First-principles data

Formula  Space group  System  Functional  Remark  Result
monoclinic Hf₃Zr₂S₈Te₂  No. 8  2D slab, 1 layer  r²SCAN+D3(BJ)  -  cleaving energy 0.30 J/m2
monoclinic tantalum diselenide  No. 12  -  BEEF-vdW  -  density of states N(E) averaged over approximately EF ± 0.4 eV 0.435 states/eV per atom
monoclinic Ba₄TeI₄  No. 12  (010) surface, 4.9 Å film  WC  -  WF 1.69 eV
tetragonal ZrTi₆N₇ (zirconium titanium nitride)  No. 139  -  PET-OMat-S (machine-learned potential)  -  Voigt–Reuss–Hill shear modulus 148.4 GPa; Young's modulus E in the Hill approximation 374.9 GPa; c11 458.0 GPa; c12 200.8 GPa; c13 137.7 GPa; c33 508.8 GPa
In₂S₂Se  -  antimony dopant on a selenium site in a sheet, 25% Sb  r2SCAN  doubtful: the moment doesn't fit the electron count, so bands are partly filled on this k-mesh  total magnetic moment per cell 0.778 μB; maximum local spin moment 0.273 μB
ZrGa2Al  I-4m2  (100) surface, 5.8 Å film  r2SCAN  -  surface formation energy 1.70 J/m2
rhombohedral GST124  No. 160  lithium dopant on a germanium site, 1 in 4  r2SCAN  doubtful: it includes the strain energy of another functional's geometry  substitutional energy -1.26 eV
MgHg4STe4  Imm2  (100) surface, 9.1 Å film  PBEsol  -  CBM depth below vacuum 4.56 eV
rhombohedral intermetallic Sr₂IrZn  No. 160  (11-20) surface, 15.1 Å film  r2SCAN  -  density of states N(E) averaged over approximately EF ± 0.2 eV 0.644 states/eV per atom
rhombohedral NaF₃ (sodium fluoride)  No. 166  (11-20) surface, 5.6 Å film  HSE12  -  computed band gap 4.69 eV
rhombohedral BiGaSnTe (bismuth gallium tin telluride)  No. 160  2D slab, 1 layer  r²SCAN+D3(BJ)  -  cleaving energy 0.28 J/m2
rhombohedral intermetallic RhCoPt₂  No. 166  -  MACE-MPA-0 (machine-learned potential)  -  cell volume per atom 14.4 Å³/atom
Sc5Pt4Ga  P4/mmm  -  PBEsol  -  density of states N(E) averaged over approximately EF ± 0.4 eV 0.613 states/eV per atom
monoclinic Sc₂Fe₂CSn₂  No. 12  -  PBEsol  -  isotropic aggregate VP 4.997 km s⁻¹; aggregate shear-wave velocity VS 2.591 km s⁻¹; θD^el 342.2 K
tetragonal intermetallic Ba₃Mg₄La  No. 123  zirconium dopant on a lanthanum site, 1 in 4  HSE06  -  density of states N(E) averaged over approximately EF ± 0.4 eV 0.795 states/eV per atom
ZnTiN2  Pna21  -  r²SCAN+rVV10  -  formation energy -1.11 eV/atom